Computed values

| Crystal | Case | Theory | Remark | Result |
|---|---|---|---|---|
| InAs (F-43m) with Se on 3.7% of the As sites (6.6×10²⁰ cm⁻³) | periodic array of neutral dopants, at the undoped r2SCAN+rVV10 lattice, no spin-orbit coupling | DFT (r2SCAN) | the same calculation in HSE06 missed its lab check; the sampled k-points may miss some valleys | blue shift of the absorption edge of the undoped host at the same electron concentration in jellium 1.438 eV; electron optical effective mass (undoped host, same electron concentration, jellium background) 0.238 mₑ; unscreened Drude plasma energy with the dopants replaced by jellium at the same free-electron density 1.95 eV |
| GaAs (F-43m) with Sn on 3.12% of the Ga sites (6.9×10²⁰ cm⁻³) | periodic array of neutral dopants, at the undoped r2SCAN lattice, no spin-orbit coupling | TASK on r2SCAN geometries | the same calculation in HSE06 missed its lab check | optical bandgap increase with EF raised rigidly in the undoped host bands to give the same electron count 0.728 eV; optical mass m_opt of the unperturbed host bands filled to the same electron concentration 0.209 mₑ; unscreened plasma energy Ep for an equal density of conduction electrons in the frozen band structure of the undoped crystal 2.13 eV |
| R3m-phase InGaZnO4 doped on the In site at W/(W + In) = 25 at.% (3.1×10²¹ W atoms/cm³) | layered Ga/Zn ordering, periodically repeated neutral impurities, r2SCAN lattice of the pure host crystal, spin-orbit coupling not included | HSE06 on r2SCAN geometries | this method missed its lab check; dopant states pin the Fermi level, so the carrier count is an estimate | optical bandgap increase with EF raised rigidly in the undoped host bands to give the same electron count 0.224 eV; optical mass m_opt of the unperturbed host bands filled to the same electron concentration 0.274 mₑ; unscreened plasma energy Ep for an equal density of conduction electrons in the frozen band structure of the undoped crystal 0.555 eV |
| InAs (F-43m) with C replacing 1.56% of the As atoms (2.8×10²⁰ cm⁻³) | periodically arranged neutral impurities, cell dimensions from r2SCAN+rVV10 for the undoped crystal, no spin-orbit interaction | DFT (r2SCAN) | the same calculation in HSE06 missed its lab check | Burstein–Moss shift ΔEBM (undoped host, rigid bands, same hole concentration) 0.247 eV; rigid-band m*_opt of the dopant-free host at matched hole concentration 0.468 mₑ; unscreened plasma energy of the undoped host in the rigid-band approximation at the same hole concentration 0.904 eV |
| Ge:In (Fd-3m, 3.12 at.% substitutional, N_In = 1.4×10²¹ cm⁻³) | neutral dopants on a regular lattice, r2SCAN cell of the dopant-free crystal, SOC off, L valley used for the CBM | HSE06 on r2SCAN geometries | this method missed its lab check | upward shift of the absorption onset energy (pristine host, same hole density, uniform neutralising background) 0.869 eV; optical effective mass m*_opt of the dopant-free host with as many holes and a uniform neutralizing background 0.317 mₑ; unscreened plasma energy of the undoped host at the same hole concentration with a jellium background 2.44 eV |
| InAs (F-43m) with Ge replacing 1.56% of the In atoms (2.8×10²⁰ cm⁻³) | periodically arranged neutral impurities, cell dimensions from r2SCAN+rVV10 for the undoped crystal, no spin-orbit interaction | DFT (r2SCAN) | the same calculation in HSE06 missed its lab check | optical bandgap increase with EF raised rigidly in the undoped host bands to give the same electron count 1.291 eV; optical mass m_opt of the unperturbed host bands filled to the same electron concentration 0.233 mₑ; unscreened plasma energy Ep for an equal density of conduction electrons in the frozen band structure of the undoped crystal 1.28 eV |
| GaAs (F-43m) with Se on 1.56% of the As sites (3.4×10²⁰ cm⁻³) | periodic array of neutral dopants, at the undoped r2SCAN lattice, no spin-orbit coupling | TASK on r2SCAN geometries | the same calculation in HSE06 missed its lab check | optical bandgap increase with EF raised rigidly in the undoped host bands to give the same electron count 0.592 eV; optical mass m_opt of the unperturbed host bands filled to the same electron concentration 0.189 mₑ; unscreened plasma energy Ep for an equal density of conduction electrons in the frozen band structure of the undoped crystal 1.58 eV |
| β-Ga2O3 (C2/m) with Cl on 2.78% of the O sites (1.6×10²¹ cm⁻³) | periodic array of neutral dopants, site beside 3 Ga (1 of them tetrahedral), at the undoped r2SCAN lattice, site symmetry m, no spin-orbit coupling | LAK on r2SCAN geometries | the same calculation in HSE06 missed its lab check | optical bandgap increase with EF raised rigidly in the undoped host bands to give the same electron count 1.350 eV; optical mass m_opt of the unperturbed host bands filled to the same electron concentration 0.483 mₑ; unscreened plasma energy Ep for an equal density of conduction electrons in the frozen band structure of the undoped crystal 2.13 eV |
| InAs (F-43m) with 6.25% of the In atoms replaced by Si (1.1×10²¹ cm⁻³) | periodically arranged neutral impurities, cell dimensions from r2SCAN+rVV10 for the undoped crystal, no spin-orbit interaction | HSE06 on r2SCAN geometries | this method missed its lab check; the sampled k-points may miss some valleys | blue shift of the absorption edge of the undoped host at the same electron concentration in jellium 1.578 eV; electron optical effective mass (undoped host, same electron concentration, jellium background) 0.248 mₑ; unscreened Drude plasma energy with the dopants replaced by jellium at the same free-electron density 2.49 eV |
| R3m-phase InGaZnO4 doped on the Zn site at Si/(Si + Zn) = 11.1 at.% (1.4×10²¹ Si atoms/cm³) | layered Ga/Zn ordering, periodically repeated neutral impurities, r2SCAN lattice of the pure host crystal, spin-orbit coupling not included | TASK on r2SCAN geometries | the same calculation in HSE06 missed its lab check | optical bandgap increase with EF raised rigidly in the undoped host bands to give the same electron count 1.798 eV; optical mass m_opt of the unperturbed host bands filled to the same electron concentration 0.639 mₑ; unscreened plasma energy Ep for an equal density of conduction electrons in the frozen band structure of the undoped crystal 2.43 eV |
| GaAs (F-43m) with 6.25% of the Ga atoms replaced by Zn (1.4×10²¹ cm⁻³) | periodic dopants in charge state q = 0, undoped lattice parameters from r2SCAN, w/o SOC | HSE06 on r2SCAN geometries | this method missed its lab check | Burstein–Moss shift ΔEBM (undoped host, rigid bands, same hole concentration) 0.652 eV; rigid-band m*_opt of the dopant-free host at matched hole concentration 0.428 mₑ; unscreened plasma energy of the undoped host in the rigid-band approximation at the same hole concentration 2.10 eV |
| indium-doped germanium (Fd-3m) with a substitutional dopant concentration of 6.8×10²⁰ cm⁻³ (1.56 at.%) | neutral dopants on a regular lattice, r2SCAN cell of the dopant-free crystal, SOC off, L valley used for the CBM | DFT (r2SCAN) | the same calculation in HSE06 missed its lab check | Burstein–Moss shift ΔEBM (undoped host, rigid bands, same hole concentration) 0.637 eV; rigid-band m*_opt of the dopant-free host at matched hole concentration 0.287 mₑ; unscreened plasma energy of the undoped host in the rigid-band approximation at the same hole concentration 1.81 eV |
| Ga-site-doped InGaZnO4 (R3m, Si/(Si + Ga) = 6.25 at.%, N_Si = 7.7×10²⁰ cm⁻³) | layered Ga/Zn ordering, periodically repeated neutral impurities, r2SCAN lattice of the pure host crystal, spin-orbit coupling not included | LAK on r2SCAN geometries | the same calculation in HSE06 missed its lab check | optical bandgap increase with EF raised rigidly in the undoped host bands to give the same electron count 0.979 eV; optical mass m_opt of the unperturbed host bands filled to the same electron concentration 0.394 mₑ; unscreened plasma energy Ep for an equal density of conduction electrons in the frozen band structure of the undoped crystal 1.64 eV |
| heavily Sn-doped In2O3 (Ia-3) with 1.56% substitution on the In sublattice (4.8×10²⁰ cm⁻³) | uncharged dopants in a regular array, each next to 6 oxygen atoms, r2SCAN lattice as before doping, point symmetry -3 at the dopant, SOC ignored | DFT (r2SCAN) | the same calculation in HSE06 missed its lab check; another form is close in energy, and other methods may prefer it | optical bandgap increase with EF raised rigidly in the undoped host bands to give the same electron count 0.854 eV; optical mass m_opt of the unperturbed host bands filled to the same electron concentration 0.329 mₑ; unscreened plasma energy Ep for an equal density of conduction electrons in the frozen band structure of the undoped crystal 1.41 eV |
| GaAs (F-43m) with Si replacing 1.56% of the Ga atoms (3.4×10²⁰ cm⁻³) | periodic dopants in charge state q = 0, undoped lattice parameters from r2SCAN, w/o SOC | LAK on r2SCAN geometries | the same calculation in HSE06 missed its lab check; the sampled k-points may miss some valleys | blue shift of the absorption edge of the undoped host at the same electron concentration in jellium 0.520 eV; electron optical effective mass (undoped host, same electron concentration, jellium background) 0.190 mₑ; unscreened Drude plasma energy with the dopants replaced by jellium at the same free-electron density 1.58 eV |
| GaN (P63mc) with S on 2.08% of the N sites (9.2×10²⁰ cm⁻³) | periodic array of neutral dopants, at the undoped r2SCAN lattice, no spin-orbit coupling | LAK on r2SCAN geometries | the same calculation in HSE06 missed its lab check | optical bandgap increase with EF raised rigidly in the undoped host bands to give the same electron count 1.290 eV; optical mass m_opt of the unperturbed host bands filled to the same electron concentration 0.420 mₑ; unscreened plasma energy Ep for an equal density of conduction electrons in the frozen band structure of the undoped crystal 1.73 eV |